Calculated properties

transition-state theory on r2SCAN+rVV10 predicts that tricarbonyl(2,3-dimethylbutadiene)ruthenium adsorbed on a full inhibitor layer of ethanol (bound by EtOH → C2H5O* + ½ H2; 5.7 per nm²) on clean Ru(0001) surface (surface cell area 1.57 nm², p = 10 Pa) (remark: not checked against measurements; with estimated vibrations) has a base-10 logarithm of the equilibrium fractional coverage of the intact adsorbate at 250 °C, without reactions of -10.7.

rev-vdW-DF2 gives an ordered monolayer of the carboxylic acid C11H5F17O2 (R-COOH → RCOO* + H*, R = 1H,1H,2H,2H-perfluorodecyl, H* on a surface anion) on bare Cu2O(111) (2.15 molecules per nm², 2 per cell) (remark: this kind of calculation missed its lab check; a non-stoichiometric surface may be more stable; protons moved, so the layer isn't quite the equation's product; includes a rearrangement of the surface) a film thickness from the topmost atom of the uncoated substrate to the topmost atom of the monolayer, ignoring hydrogen of 10.0 Å.

PW6B95-D3(BJ)//ωB97X-D3(BJ) gives the addition channel of the gas-phase MoOCl4 + SiH2Cl2 reaction leading to Mo(SiH2ClO)Cl5 (remark: not checked against measurements) a heat of reaction ΔH at 298 K of 39.1 kJ/mol.

LDA on r2SCAN geometries predicts that glide on (111) with slip vector 1/2[1-10] in cubic silicon (Si) in Fd-3m, No. 227 (glide set) (remark: not checked against measurements) has an unstable stacking fault energy γ_usf with in-plane relaxation also allowed of 1772 mJ/m².

HSE06 hybrid DFT predicts that cubic MgIn3 in Pm-3m, No. 221 (r2SCAN lattice parameters and atomic positions) has a ⟨vF⟩ of 16.2 ×10⁵ m/s.

r2SCAN meta-GGA predicts that an O vacancy near the interface of amorphous Al2O3 on bixbyite In2O3(001) (5.2 Å into the amorphous Al2O3 from interface 1, total charge +2, reaction: H in the O vacancy + H on a nearby anion → the vacancy + H2) (remark: one path at one site in one model; not checked against measurements) has a forward barrier height of 0.61 eV, a reverse barrier of 0.32 eV and a reaction energy of 0.28 eV.

PBEsol (partly with r2SCAN force constants) + T-matrix and Boltzmann transport predicts that a Cr_Si center in zinc-blende Ge0.5Si0.5 (ordered model, charge state 0, 2 unpaired spins, defect density 1e20 cm^-3, relaxation time approximation at 300 K) (remark: the same calculation in r2SCAN missed its lab check; leaves out scattering by the defect's spin or reorientation; from a small supercell, whose images affect the defect strongly; the real, disordered material conducts heat much less well) has a phonon frequency at 50% cumulative lattice thermal conductivity of 1.3 THz and a phonon mean free path ℓ at which the normalised accumulated κ is 50% of 980 nm.

binary-encounter-Bethe (BEB) theory on Hartree-Fock orbitals with an ωB97M-V threshold gives gaseous ZnMe(NHtBu) (name: (tert-butylamido)(methyl)zinc) (remark: not checked against measurements) an electron-impact ionisation rate coefficient for Maxwellian electrons at kT = 2 eV of 5.8e-16 m³/s, an electron-impact ionisation rate coefficient for Maxwellian electrons at kT = 3 eV of 3.9e-15 m³/s, an electron-impact ionisation rate coefficient for Maxwellian electrons at kT = 5 eV of 2.4e-14 m³/s and an electron-impact ionisation rate coefficient for Maxwellian electrons at kT = 10 eV of 1.3e-13 m³/s.

B3LYP-D4/C-PCM gives the first intermediate of Ga–As bond scission in Ga(OH)2(H2O)-AsH2 (GaAs cluster model) by H3PO4 in water (2 further explicit waters, etchant at 1 mol/L, a path on which the metal first binds the new group; at this point: with the bond whole and a new group other than water on the metal) a Ga(central)–As(leaving) bond length of 2.410 Å.

BEEF-vdW on rescaled rev-vdW-DF2 geometries gives one palladium atom replacing silicon in the outermost plane of the silicon-terminated (111) face of TiSi2 in the C54 structure (lattice constants ordered a < b < c) (remark: the same calculation in rev-vdW-DF2 missed its lab check on pure metals; the clean surface is partly reconstructed; metastable, as the impurity lies lower away from the site) a substitution energy of Pd for Si relative to bulk Pd and bulk Si of 0.25 eV and an E_seg (vs. equivalent site 4.4 Å deep, negative when this site is preferred) of -0.58 eV.

r2SCAN meta-GGA gives one impact of a neutral 75 eV Ar atom on bare Cu(111) (incident along the normal, aimed at a point 0.1 Å from the highest Cu atom, on a line that passes 0.10 Å from Cu at the top and 1.36 Å from Cu 2.1 Å below the top, slab at 0 K) (remark: not checked against measurements; the pseudopotentials make the closest collision's repulsion too high; a longer run might end differently; one trajectory, not a mean) an energy of the relaxed post-impact slab and all outgoing species at rest, relative to the initial slab plus the isolated projectile of 1.62 eV.

r2SCAN meta-GGA predicts that GaAs in F-43m (in hydrostatic tension) (remark: not checked against measurements) has an ideal strength under isotropic triaxial tension (first maximum of the Cauchy stress) of 11.1 GPa, an average engineering linear strain at the stress maximum of 14 % and an ideal strength normalized by the triaxial modulus 3B of 0.051.

LAK on r2SCAN geometries predicts that an O atom (bonded to 4 In at 2.12 to 2.25 Å) in amorphous In-Ga-Zn oxide (In:Ga:Zn = 2:1:2) (defect-free, quenched sample 1) (remark: such values missed their lab check; a learned potential made the glass) has a ¹⁷O QCC (C_Q) of 1.12 MHz.

ωB97M-V//ωB97X-D3(BJ) gives gaseous c-C4F7 (name: heptafluorocyclobutyl radical) a C 2p component of the MO hosting the attached electron after geometry relaxation of the anion of 63 %, a F 2p component of the MO hosting the attached electron after geometry relaxation of the anion of 29 %, a fraction of the relaxed anion's excess-electron orbital outside the occupied free-atom shells of 6 % and a r.m.s. radius of the attached electron's orbital in the geometry-optimised anion of 1.6 Å.

r2SCAN meta-GGA predicts that an In atom (neighbours O at 2.10, 2.15, 2.15, 2.16, 2.28 and 2.31 Å; nearest metal Zn at 2.99 Å; 3.07 Å from the defect) at interstitial H (charge 0; as H on metal; nearest metals Zn at 1.7 Å, Zn at 1.8 Å, In at 3.0 Å, In at 3.1 Å and Zn at 3.2 Å) in non-crystalline In-Zn oxide of metal composition In:Zn = 1:1 (remark: a learned potential made the glass; the structure isn't a minimum in HSE06; this form is never the stable one in HSE06) has a Ns↑ − Ns↓ in the atom's PAW sphere of -0.002 electrons, a l = 1 projected spin population in the atom's PAW augmentation sphere of -0.002 electrons and a d-projected spin population within the atomic PAW sphere of 0.000 electrons.

ωB97M-V//ωB97X-D3(BJ) predicts that the gas-phase dissociative electron attachment e⁻ + InMe(SiH3) → In(SiH3)⁻ + CH3 (remark: not checked against measurements) has a thermochemical threshold at 0 K of 0.57 eV.